Simulation summary

formula & case & theory & remark & minimum temperature of the ALD window, scanned from 50 to 400 °C [°C] \\
\hline
thermal ALD of Rh on Rh(111) from [RhCl(CO)2]2, then chd & doses: 10 Pa for 2 s then 100 Pa for 10 s, with 5 s purges, chd: 1,3-cyclohexadiene & a mean-field microkinetic model on rev-vdW-DF2 (worse than guessing on published processes) & this model missed its lab check; the model has no sink for the precursor's carbon, so any that stays limits growth; rests on which adsorbates are assumed to crowd each other; the film may be impure & 100 \\
thermal ALD of Ru on Ru(0001) from RuCl4, then SiH4 & doses: 10 Pa for 2 s then 100 Pa for 10 s, with 5 s purges & a mean-field microkinetic model on r2SCAN+rVV10//rev-vdW-DF2 (worse than guessing on published processes) & this model missed its lab check; some by-products' volatility is assumed; the precursor may be bound too weakly, as this method favours another spin & 300 \\
two-step (AB) thermal ALD of Ir on single-crystal Ir(211), A = IrF6, B = H2 & doses: 10 Pa for 2 s then 100 Pa for 10 s, with 5 s purges & a mean-field microkinetic model on r2SCAN+rVV10//rev-vdW-DF2 (worse than guessing on published processes) & this model missed its lab check; every site acts as a step edge in the model; the window has gaps; near this end, the outcome rests on a by-product's vapour pressure, which is very unsure & 50 \\